First-principles data

Task: estimate the HSE06-D3//r2SCAN+rVV10 result for HCOOH adsorbed on amorphous SiO2 (OSiMe3: 2.1 nm⁻², OH: 2.1 nm⁻²) (coverage 0.69 per nm², reacted: C2H5O2 (with CH3 from the surface, on Si)) (remark: not checked against measurements; one small patch, and a learned potential made the glass; the surface is metastable, as it has a lower form; other products may be lower).
Answer: reactive adsorption energy from the gas (negative if exothermic) -1.28 eV

Q: What does RPBE-D3//r2SCAN+rVV10 give for EtSH adsorbed on bare Si(100), with buckled dimers (p(2×2)) (coverage 0.85 per nm², reacted: split into C2H5S (on Si) and H (on Si), 1 S-H bond opened) (remark: the same calculation in r2SCAN+rVV10 missed its lab check; other products may be lower)?
A: The reactive adsorption energy from the gas (negative if exothermic) is -2.39 eV.